{"formula": "tetragonal Sr4Mg3Al", "sg": "P4/mmm, #123", "xc": "DFT-r2SCAN", "DOS near E_F (about ±0.4 eV) [states/eV per atom]": 0.739}
{"formula": "tetragonal SrLaTi2O6", "sg": "I-42m, #121", "case": "neutral La antisite on the Ti site, simulation box of 40 atoms", "xc": "DFT-r2SCAN", "DOS near E_F (about ±0.4 eV) [states/eV per atom]": 0.231}
{"formula": "tetragonal Zr3Ge2", "sg": "P4/mbm, #127", "xc": "DFT-HSE06", "DOS near E_F (about ±0.4 eV) [states/eV per atom]": 0.588, "Hill shear modulus [GPa]": 91.63, "Hill-averaged Young's modulus [GPa]": 223.9, "single-crystal elastic constant C11 [GPa]": 272.8, "single-crystal elastic constant C12 [GPa]": 60.14, "single-crystal elastic constant C13 [GPa]": 85.34}
{"formula": "AgGa6", "sg": "P4/mmm", "case": "neutral Ga vacancy (8-fold site), 28-atom cell", "xc": "DFT-HSE06", "DOS near E_F (about ±0.4 eV) [states/eV per atom]": 0.340}
{"formula": "Ca5Zn2Al", "sg": "Fmmm", "case": "Hg substituting for Zn, 1 in 8", "xc": "DFT-PBEsol", "DOS near E_F (about ±0.4 eV) [states/eV per atom]": 0.867}
{"formula": "hexagonal aluminium diboride (AlB2)", "sg": "P6/mmm, #191", "case": "Ge substituting for Al, on 1 of 8 sublattice sites", "xc": "DFT (LDA)", "DOS near E_F (about ±0.4 eV) [states/eV per atom]": 0.126}
{"formula": "L12 VIr3", "case": "Mg substituting for vanadium, doped with 12.5% magnesium", "xc": "DFT-r2SCAN", "DOS near E_F (about ±0.4 eV) [states/eV per atom]": 0.577}
{"formula": "tetragonal CeMnSi", "sg": "P4/nmm, #129", "case": "Ga substituting for Si, on 1 of 8 sublattice sites", "xc": "r2SCAN+SOC", "DOS near E_F (about ±0.4 eV) [states/eV per atom]": 1.750}
{"formula": "La2Pt4AuSn3", "sg": "P-4m2", "case": "neutral Sn vacancy (5-fold site), 30-atom cell", "xc": "HISS", "DOS near E_F (about ±0.4 eV) [states/eV per atom]": 0.438}
{"formula": "tetragonal Ti2Si", "sg": "I4/mcm, #140", "xc": "DFT (LDA)", "DOS near E_F (about ±0.4 eV) [states/eV per atom]": 0.699}
{"formula": "Y3PdZn3Ge2", "sg": "P31m", "xc": "DFT-PBEsol", "DOS near E_F (about ±0.4 eV) [states/eV per atom]": 0.408}
{"formula": "tetragonal WPdNi2Ge2", "sg": "P4mm, #99", "case": "neutral Pd antisite on the Ni site, simulation box of 24 atoms", "xc": "DFT-PBEsol", "DOS near E_F (about ±0.4 eV) [states/eV per atom]": 0.691}
{"formula": "Ta2WCN2", "sg": "P1", "xc": "r2SCAN+D3(BJ)-ATM+SOC", "DOS near E_F (about ±0.4 eV) [states/eV per atom]": 0.144}
{"formula": "trigonal HfNi3Zn2", "sg": "P-3m1, #164", "case": "Cd substituting for Zn (next to 3 Hf, 8 Ni and 3 Zn), on 1 of 12 sublattice sites", "xc": "DFT-HSE06", "DOS near E_F (about ±0.4 eV) [states/eV per atom]": 0.431}
{"formula": "monoclinic Ta2PdS6", "sg": "C2/m, #12", "case": "C substituting for S (site 3 of 3), on 1 of 18 sublattice sites", "xc": "r2SCAN+D3(BJ)", "DOS near E_F (about ±0.4 eV) [states/eV per atom]": 0.205}
{"formula": "rhombohedral FeZnSn2O6", "sg": "R3, #146", "xc": "DFT-PBEsol", "DOS near E_F (about ±0.4 eV) [states/eV per atom]": 0.368, "spin polarization ratio near the Fermi energy [%]": -94.84, "maximum spin magnetic moment on a single atom [μ_B]": 3.532}
{"formula": "tetragonal VCr8", "sg": "I4/mmm, #139", "xc": "DFT-HSE06", "DOS near E_F (about ±0.4 eV) [states/eV per atom]": 0.406}
{"formula": "rhombohedral Sc2TeSe", "sg": "R3m, #160", "xc": "vdW-DF3-opt2", "DOS near E_F (about ±0.4 eV) [states/eV per atom]": 0.498}
{"formula": "cubic MgSc2Zn", "sg": "Fm-3m, #225", "xc": "DFT-r2SCAN", "DOS near E_F (about ±0.4 eV) [states/eV per atom]": 0.836}
{"formula": "rhombohedral MgFeBi2O6", "sg": "R3, #146", "case": "Li substituting for Mg, on 1 of 4 sublattice sites", "xc": "DFT-PBEsol", "DOS near E_F (about ±0.4 eV) [states/eV per atom]": 0.309, "spin polarization ratio near the Fermi energy [%]": -97.30, "net μ_spin per cell [μ_B]": 9, "maximum spin magnetic moment on a single atom [μ_B]": 1.713}
{"formula": "tetragonal CaMgGa2", "sg": "P4/mmm, #123", "xc": "optPBE-vdW", "DOS near E_F (about ±0.4 eV) [states/eV per atom]": 0.341}
{"formula": "monoclinic Hf4NO", "sg": "P2_1/c, #14", "xc": "DFT-r2SCAN", "DOS near E_F (about ±0.4 eV) [states/eV per atom]": 0.410}
{"formula": "Fe10O11", "sg": "P-1", "xc": "SOGGA11", "remark": "not the ground state", "DOS near E_F (about ±0.4 eV) [states/eV per atom]": 0.712, "spin polarization ratio near the Fermi energy [%]": -45.61, "maximum spin magnetic moment on a single atom [μ_B]": 3.750}
{"formula": "tetragonal In3NSb2", "sg": "I-4m2, #119", "case": "Sn substituting for In (next to 4 Sb), on 1 of 15 sublattice sites", "xc": "v2-sregTM", "DOS near E_F (about ±0.4 eV) [states/eV per atom]": 0.223}
{"formula": "tetragonal FeIr4ZnGa2", "sg": "P4/mmm, #123", "case": "neutral N interstitial, simulation box of 32 atoms", "xc": "DFT-r2SCAN", "DOS near E_F (about ±0.4 eV) [states/eV per atom]": 0.248, "spin polarization ratio near the Fermi energy [%]": 12.92, "net μ_spin per cell [μ_B]": 16.46, "maximum spin magnetic moment on a single atom [μ_B]": 3.409}
{"formula": "rhombohedral tantalum disulphide (TaS2)", "sg": "R-3m, #166", "case": "Sb substituting for Ta, on 1 of 8 sublattice sites", "xc": "BEEF-vdW", "DOS near E_F (about ±0.4 eV) [states/eV per atom]": 0.430}
{"formula": "cubic copper palladium nitride (PdCu3N)", "sg": "Pm-3m, #221", "xc": "r2SCAN+rVV10", "DOS near E_F (about ±0.4 eV) [states/eV per atom]": 0.108}
{"formula": "tetragonal Nb2Ir9Rh", "sg": "P4/mmm, #123", "case": "neutral Rh-site vacancy, simulation box of 48 atoms", "xc": "DFT-r2SCAN", "DOS near E_F (about ±0.4 eV) [states/eV per atom]": 0.732}
{"formula": "Hf4Ta2NbC7", "sg": "C2/m", "xc": "DFT-r2SCAN", "DOS near E_F (about ±0.4 eV) [states/eV per atom]": 0.241, "E_mix (ref. Hf4Nb3C7 and Hf4Ta3C7, both C2/m) [meV per atom]": -1.151}
{"formula": "monoclinic Ti2IrSi2", "sg": "C2/m, #12", "case": "Mn substituting for Ir, on 1 of 6 sublattice sites", "xc": "DFT-r2SCAN", "DOS near E_F (about ±0.4 eV) [states/eV per atom]": 0.600}
{"formula": "monoclinic La4CuO7", "sg": "C2/m, #12", "case": "Hf substituting for La (8-fold site), doped with 12.5% hafnium", "xc": "DFT-PBEsol", "DOS near E_F (about ±0.4 eV) [states/eV per atom]": 0.100}
{"formula": "triclinic TaMo3Se4Te4", "sg": "P1, #1", "xc": "rVV10", "remark": "doubtful: it relaxed to a cell whose proportions differ from the given one's by over 8%", "DOS near E_F (about ±0.4 eV) [states/eV per atom]": 0.378}